Computed values

Compound; Space group; Case; Method; Remark; Result
BaScB₂O₆; R3̄, No. 148; -; PBEsol; -; lowest zone-centre optic mode frequency (negative when imaginary) 69.09 cm⁻¹
brannerite-type ZnV₂O₆; -; -; PBEsol; -; formation energy -2.19 eV/atom
Rb₃SbF₆; R3, No. 146; -; SevenNet-l3i5 (machine-learned potential); -; atomic volume 22.0 Å^3/atom
Ti5Mo4Ni; P4/mmm; -; PBEsol; -; lowest zone-centre optic mode frequency (negative when imaginary) 26.80 cm⁻¹
CsSrCO₃F; P6̄m2, No. 187; ε_biax = -1% in the (112̄0) plane; r2SCAN; -; computed E_g 4.92 eV
Ba₃SrFe₂S₉; P3m1, No. 156; -; HSE06; not the ground state; "D(E) averaged from about 0.4 eV below to about 0.4 eV above E_F 0.419 states/eV per atom; electron spin polarization in an energy window around E_F -14.60 %; largest local spin magnetic moment μ_spin 3.440 μB"
ZnNbVO₆; Cm, No. 8; +2% strain along [100], no Poisson relaxation; HSE06; -; computed E_g 4.02 eV
Sc₂Pd₄ZnIn; R3̄m, No. 166; -; OFR2; -; D(E) averaged from about 0.2 eV below to about 0.2 eV above E_F 0.527 states/eV per atom